First-principles data

Crystal & Space group & Theory & Result \\
\hline
BaIn & Cmcm & r²SCAN & interband ε2 (3 eV) 12; interband ε2 (5 eV) 3.0 \\
Cu$_{2}$ZnSi & R3m & r²SCAN & interband ε2 (0.5 eV) 110; interband ε2 (0.75 eV) 68; interband ε2 (1 eV) 57; interband ε2 (1.25 eV) 48; interband ε2 (1.5 eV) 30; interband ε2 (2 eV) 21 \\
skutterudite ThPt$_{4}$Ge$_{12}$ & - & r²SCAN & interband ε2 (3 eV) 23; interband ε2 (5 eV) 9.5 \\
TiMnCu$_{4}$In$_{2}$ & P4/mmm & r²SCAN & interband ε2 (0.5 eV) 34; interband ε2 (0.75 eV) 23; interband ε2 (1 eV) 21; interband ε2 (1.25 eV) 24; interband ε2 (1.5 eV) 23; interband ε2 (2 eV) 16 \\